crystal, system, method, remark, mean length of the stretching bonds [Å], Cartesian force constant between the bond's two atoms (along the bond) [eV/Å²]
low-cristobalite SiO₂(101) (single-silanol coverage: 4.9 nm⁻²), "band of the C-H stretch of CH bonded to two C and O (3 modes per cell) at the reacting site after the step O-H* + Hf(OiPr)4 → O-Hf(OiPr)3* + iPrOH, slab model with a cell area of 1.6 nm²", r2SCAN+rVV10, the product may have lower forms, 1.100, 27.8